Nb3VAu2 in C2/m | DFT-HSE06 | calculated VBM–CBM gap 0.0 eV
VPd6In in P4/mmm, #123 | rVV10 | lowest zone-center optical phonon frequency (negative if imaginary) 87.99 cm^-1